{"compound": "Si(100)-(2×1) surface with every surface dimer terminated by one F per atom", "system": "etch step (*Ge)2SiF2 + HF(g) → (*Ge)SiF3 + *GeH (HF breaking the Si-Ge back bond; once the site has reacted with 1 F2; Ge in place of two of the site's Si neighbours), 1.18 nm² supercell", "method": "transition-state theory on r2SCAN+rVV10", "remark": "this method missed its lab check on barriers", "log10 of the reaction rate per free site (s⁻¹) from the gas at 1 Torr and 25 °C": -12.0, "log10 of the reaction rate per free site (s⁻¹) from the gas at 1 Torr and 250 °C": -5.7, "log10 of the reaction rate per free site (s⁻¹) from the gas at 1 Torr and 600 °C": -2.3, "base-10 logarithm of the forward rate constant in s⁻¹ at 25 °C, with the adsorbed state as the initial state": -7.9, "base-10 logarithm of the forward rate constant in s⁻¹ at 250 °C, with the adsorbed state as the initial state": 0.7, "base-10 logarithm of the forward rate constant in s⁻¹ at 600 °C, with the adsorbed state as the initial state": 5.2}
{"compound": "hydroxylated α-quartz SiO2(0001) (9.7 geminal silanols/nm²)", "system": "etch step (*O)SiF3 + HBr(g) → *OH + SiBrF3(g) (HBr breaking the last Si-O back bond; once the site has reacted with 1 HF), cell area 1.44 nm²", "method": "transition-state theory on rev-vdW-DF2//r2SCAN+rVV10", "remark": "r2SCAN+rVV10 missed its lab check on barriers", "log10 of the reaction rate per free site in s⁻¹ from the gas phase at 1 Torr and 25 °C": -21.2, "log10 of the reaction rate per free site in s⁻¹ from the gas phase at 1 Torr and 250 °C": -11.2, "log10 of the reaction rate per free site in s⁻¹ from the gas phase at 1 Torr and 600 °C": -5.9, "log10 of the forward rate constant (s⁻¹) at 25 °C, starting from the adsorbed reactant": -14.3, "log10 of the forward rate constant (s⁻¹) at 250 °C, starting from the adsorbed reactant": -3.0}
{"compound": "Si0.5Ge0.5(100)-(2×1), with one F on each dimer atom", "system": "etch step (*Si)2(*SiF)GeF + HF(g) → (*Si)2GeF2 + *SiHF (HF breaking the Ge-Si dimer bond), at a site where one Ge atom starts bonded to F at 1.74, Si at 2.40, Si at 2.41, Si at 2.46 Å, 1.22 nm² cell", "method": "transition-state theory on RPBE//r2SCAN+rVV10", "remark": "r2SCAN+rVV10 missed its lab check on barriers; one random arrangement of the alloy", "log10 of the reaction rate per free site (s⁻¹) from the gas at 1 Torr and 25 °C": -21.1, "log10 of the reaction rate per free site (s⁻¹) from the gas at 1 Torr and 250 °C": -10.7, "log10 of the reaction rate per free site (s⁻¹) from the gas at 1 Torr and 600 °C": -5.1}